Computed values

the gas-phase dissociation CCl3I → CCl3 + I was studied in CCSD(T)//ωB97X-D3(BJ) (remark: not checked against measurements), where its bond dissociation energy at 0 K equals 1.63 eV.
The reaction Ga(C2H5)2* → GaC2H5* + H* + C2H4(g) (β-hydride elimination; the group's β H atom goes to a surface Si atom that is three or more bonds from its site) at the two atoms of one dimer (Si-Ga(C2H5)2 and Si-H) on otherwise uncovered silicon (001) surface with 2×1 periodicity (2.36 nm² surface cell) was studied in RPBE//r2SCAN+rVV10 (remark: not checked against measurements; the initial surface has a lower form; the surface rearranged as it relaxed), where its reaction energy (to the separated products) equals -0.30 eV and its reaction energy (to the adsorbed products, before desorption) equals -0.31 eV.
Within optB88-vdW, PCl3 adsorbate on a clean TiSi2(001) substrate (C54 phase) (coverage 0.64 per nm², reacted: split into P (on Si and Ti) and 3 × Cl (on Ti), 3 P-Cl bonds opened) (remark: not checked against measurements; the thin slab distorts; the surface is metastable, as it has a lower form; other products may be lower) is found to have a reactive adsorption energy from the gas (negative if exothermic) of -7.27 eV.
Within r2SCAN-D4/SMD//B3LYP-D4, Si-Si scission by H3PO4(aq) (Si model cluster: Si(OH)3-SiH3) (with 3 extra explicit water molecules and 1 M etchant, via an associative route) (remark: this method missed its lab check) is found to have a Gibbs energy barrier at 25 °C (largest rise from the reactants or any minimum reached first) of 91.7 kJ/mol and a log10 of the Eyring rate per bond in s⁻¹ (25 °C, 1 mol/L of etchant) of -3.3.